We ran DFT-PBEsol on the tetragonal Al₅P₂As₃ (100) surface (space group I4̄m2, No. 119) (thickness t = 4.0 Å) and found that its electron affinity is 3.80 eV.

We ran DFT-PBEsol on orthorhombic SnGeSi₄O₁₂ (space group C222, No. 21) and found that its mean distance from Sn to its 4 nearest neighbours is 1.921 Å.

When a neutral O vacancy (4-fold site) in PbGeO4 (space group Cmmm) (24-atom cell, from the pure elements) is calculated with SevenNet-l3i5+D3(BJ) (machine-learned potential), the formation energy is 1.19 eV.

When Pb substituting for In in InGaSe2 (space group P-6m2) (1 in 8) is calculated with DFT-PBEsol (remark: doubtful: the moment doesn't fit the electron count, so bands are partly filled on this k-mesh), the net spin moment of the cell is 0.716 μB and the largest spin moment on one atom is 0.105 μB.

When aluminum on the niobium site (Al_Nb) in cubic niobium(IV) carbide (space group F4̄3m, No. 216) (1/16 substitution) is calculated with DFT-PBE, the substitution energy is 0.83 eV.

When the orthorhombic SnGeN₂ (010) surface (space group Ima2, No. 46) (thickness t = 7.8 Å) is calculated with HSE06@PBE, the electron affinity is 3.11 eV.

We ran PW91 on the orthorhombic Si₃C₂Ge (110) surface (space group C222₁, No. 20) (thickness t = 4.5 Å) (remark: doubtful: it includes the strain energy of another functional's geometry) and found that its surface energy is 1.13 J/m².

When neutral interstitial nitrogen (Nᵢ) in tetragonal Zr₂CN (space group P4/mmm, No. 123) (32-atom cell, chemical potentials of the pure elements) is calculated with PET-OMAD-S (machine-learned potential), the formation energy is 2.71 eV.

When the neutral gallium vacancy (V_Ga) (site 2 of 2) in rhombohedral AlGa₂InSb₄ (space group R3m, No. 160) (32-atom cell, chemical potentials of the pure elements) is calculated with AM05 (remark: doubtful: it includes the strain energy of another functional's geometry), the formation energy is 2.11 eV.

We ran DFT-PBEsol on a neutral Te-on-Hg antisite in HgZnTe2 (space group P3m1) (36-atom cell, from the pure elements) and found that its formation energy is 1.66 eV.

We ran DFT-PBE on the cubic hafnium phosphide (001) surface (space group Fm3̄m, No. 225) (thickness t = 7.9 Å) and found that its mean distance to the nearest neighbour is 2.532 Å, its distance between the film's outermost nuclei is 5.581 Å and its shortest distance between two atoms is 2.429 Å.

We ran DFT-PBEsol on monoclinic tantalum diantimonide (space group C2/m, No. 12) and found that its density of states within about 0.2 eV of the Fermi level is 0.135 states/eV per atom.